We ran EAM (force field) on L12 Fe3Ni (space group Pm-3m) and found that its polycrystalline shear modulus in the Voigt-Reuss-Hill approximation is 83.72 GPa, its E_VRH is 221.3 GPa, its mixing enthalpy (reference states: Ni and Fe, both in space group Fm-3m) is -67.81 meV per atom, its VRH Poisson's ratio is 0.322, its longitudinal sound velocity vl (polycrystalline) is 5.986 km s⁻¹ and its aggregate shear-wave velocity VS is 3.067 km s⁻¹. When a film, in (110) orientation, of Cs2H6NaSc (film thickness ~9 Å) is calculated with mBEEF, the ionisation energy is 5.34 eV.